Calculated properties

Q: What does HSE06 give for SnSiO4 in No. 173?
A: The D_calc is 2.981 g/cm^3, the mean distance to the closest neighbouring atom is 1.663 Å, the unit cell dimension a is 5.382 Å, the unit cell dimension c is 9.360 Å, the avg. distance from Si to its 4 NNs is 1.617 Å and the avg. distance from Sn to its 4 NNs is 1.916 Å.

Q: What does r²SCAN+rVV10 give for SnSe in No. 9?
A: The D_calc is 6.032 g/cm^3, the mean distance to the closest neighbouring atom is 2.731 Å and the avg. distance from Se to its 3 NNs is 2.779 Å.
When SnSe (orthorhombic, Pnma) is measured, the density is 6.18 g/cm³.

Task: estimate the r²SCAN+rVV10 result for Pb2CdO2BrCl in P-1.
Answer: D_calc 7.209 g/cm^3, mean distance to the closest neighbouring atom 2.378 Å, unit cell dimension a 6.459 Å, b lattice parameter 7.076 Å, unit cell dimension c 7.683 Å and avg. distance from Cl to its 2 NNs 2.726 Å

Task: estimate the r2SCAN result for Hg3TeSe2 in No. 6.
Answer: D_calc 7.768 g/cm^3, mean distance to the closest neighbouring atom 2.707 Å, unit cell dimension a 7.721 Å, b lattice parameter 4.474 Å, unit cell dimension c 11.28 Å and conventional unit-cell parameter β 103.2 °

Q: What does r2SCAN give for Cd2Zn2Hg2S3Se3 in Cm?
A: The D_calc is 5.983 g/cm^3, the mean distance to the closest neighbouring atom is 2.467 Å, the unit cell dimension a is 18.12 Å, the b lattice parameter is 4.129 Å, the unit cell dimension c is 8.314 Å and the conventional unit-cell parameter β is 103.4 °.

Task: estimate the r2SCAN result for CaIrZn2 in No. 63.
Answer: D_calc 7.959 g/cm^3, mean distance to the closest neighbouring atom 2.637 Å, unit cell dimension a 4.171 Å, b lattice parameter 10.25 Å, unit cell dimension c 7.087 Å and avg. distance from Ir to its 9 NNs 2.704 Å

Task: estimate the r2SCAN result for Ba3SrCa2Mg2 in Immm.
Answer: D_calc 2.794 g/cm^3, mean distance to the closest neighbouring atom 3.720 Å, avg. distance from Sr to its 4 NNs 4.175 Å and avg. distance from Ca to its 4 NNs 3.552 Å

Q: What does r2SCAN give for MoWIn2O8 in No. 2?
A: The D_calc is 7.247 g/cm^3, the mean distance to the closest neighbouring atom is 1.968 Å, the unit cell dimension a is 4.786 Å, the b lattice parameter is 5.715 Å, the unit cell dimension c is 5.722 Å and the avg. distance from W to its 6 NNs is 1.933 Å.

Task: estimate the r2SCAN result for Ba4Pd8As4BiSb3 in Amm2.
Answer: D_calc 8.107 g/cm^3, mean distance to the closest neighbouring atom 2.815 Å, unit cell dimension a 6.600 Å, b lattice parameter 6.595 Å, unit cell dimension c 21.41 Å and avg. distance from Sb to its 6 NNs 2.811 Å

Task: estimate the r2SCAN result for Ti3SiO8 in No. 71.
Answer: D_calc 4.249 g/cm^3, mean distance to the closest neighbouring atom 1.854 Å, unit cell dimension a 5.805 Å, b lattice parameter 6.336 Å, unit cell dimension c 6.369 Å and avg. distance from Ti to its 6 NNs 1.956 Å

Task: estimate the r2SCAN result for Ba3Ga2GeSi in No. 15.
Answer: D_calc 5.011 g/cm^3, mean distance to the closest neighbouring atom 2.933 Å, unit cell dimension a 6.653 Å, b lattice parameter 19.81 Å, unit cell dimension c 6.653 Å and conventional unit-cell parameter β 99.62 °

Task: estimate the r2SCAN result for La4Te3S5 in P2.
Answer: D_calc 5.698 g/cm^3, mean distance to the closest neighbouring atom 2.899 Å, unit cell dimension a 4.290 Å, b lattice parameter 8.699 Å, unit cell dimension c 8.580 Å and conventional unit-cell parameter β 90.13 °

Task: estimate the r2SCAN result for Sr2Ni3RuGe4 in No. 21.
Answer: D_calc 6.792 g/cm^3, mean distance to the closest neighbouring atom 2.534 Å, unit cell dimension a 5.831 Å, b lattice parameter 10.66 Å, unit cell dimension c 5.846 Å and avg. distance from Ru to its 4 NNs 2.413 Å

Task: estimate the r2SCAN result for Ba2In3GaO8 in No. 166.
Answer: D_calc 6.305 g/cm^3, mean distance to the closest neighbouring atom 2.166 Å, unit cell dimension a 6.837 Å, unit cell dimension c 15.94 Å, avg. distance from In to its 6 NNs 2.227 Å and avg. distance from Ga to its 6 NNs 2.066 Å

Q: What does HSE06 give for Cs2CaCl2IBr in No. 63?
A: The D_calc is 3.430 g/cm^3, the mean distance to the closest neighbouring atom is 3.109 Å, the unit cell dimension a is 7.753 Å, the b lattice parameter is 18.84 Å, the unit cell dimension c is 7.737 Å and the mean nearest-neighbor distance dNN(I) is 3.175 Å.

Q: What does HSE06 give for BaSrY2F10 in No. 12?
A: The D_calc is 3.408 g/cm^3, the mean distance to the closest neighbouring atom is 2.202 Å, the unit cell dimension a is 8.508 Å, the b lattice parameter is 9.158 Å, the unit cell dimension c is 8.509 Å and the conventional unit-cell parameter β is 119.4 °.

Task: estimate the r²SCAN+rVV10 result for Pb4At7I in No. 8.
Answer: D_calc 7.575 g/cm^3, mean distance to the closest neighbouring atom 3.295 Å, unit cell dimension a 30.08 Å, b lattice parameter 4.601 Å, unit cell dimension c 7.969 Å and conventional unit-cell parameter β 105.4 °

Task: estimate the PBEsol result for Sn2Si3Ge in No. 4.
Answer: D_calc 4.983 g/cm^3, mean distance to the closest neighbouring atom 2.480 Å, unit cell dimension a 6.030 Å, b lattice parameter 6.039 Å, unit cell dimension c 7.217 Å and conventional unit-cell parameter β 90.22 °

Task: estimate the PBEsol result for InSn5GaBi in No. 123.
Answer: D_calc 7.926 g/cm^3, mean distance to the closest neighbouring atom 3.220 Å, unit cell dimension a 4.878 Å, unit cell dimension c 8.692 Å, avg. distance from In to its 12 NNs 3.264 Å and avg. distance from Sn to its 12 NNs 3.342 Å

Q: What does r2SCAN give for Fe3Pt6MnNi2 in C2/m (remark: not the ground state)?
A: The D_calc is 15.06 g/cm^3, the mean distance to the closest neighbouring atom is 2.639 Å, the unit cell dimension a is 9.104 Å, the b lattice parameter is 5.543 Å, the unit cell dimension c is 6.615 Å and the conventional unit-cell parameter β is 94.08 °.

Task: estimate the PBEsol result for La6In2CN in No. 225.
Answer: D_calc 6.731 g/cm^3, mean distance to the closest neighbouring atom 2.767 Å, unit cell dimension a 10.24 Å, avg. distance from N to its 6 NNs 2.550 Å and avg. distance from C to its 6 NNs 2.571 Å

Task: estimate the PBEsol result for Li2MgZrSe3S in No. 6.
Answer: D_calc 4.279 g/cm^3, mean distance to the closest neighbouring atom 2.617 Å, unit cell dimension a 6.537 Å, b lattice parameter 3.794 Å, unit cell dimension c 6.595 Å and conventional unit-cell parameter β 109.1 °

Task: estimate the r2SCAN result for Ta3Nb3In2 in No. 107.
Answer: D_calc 11.62 g/cm^3, mean distance to the closest neighbouring atom 2.870 Å, unit cell dimension a 4.850 Å, unit cell dimension c 12.77 Å, avg. distance from Ta to its 9 NNs 2.889 Å and avg. distance from Nb to its 9 NNs 2.912 Å

Q: What does r2SCAN give for Cr12IrRh3 in No. 202?
A: The D_calc is 9.652 g/cm^3, the mean distance to the closest neighbouring atom is 2.361 Å, the unit cell dimension a is 9.182 Å, the avg. distance from Ir to its 12 NNs is 2.570 Å and the avg. distance from Rh to its 12 NNs is 2.565 Å.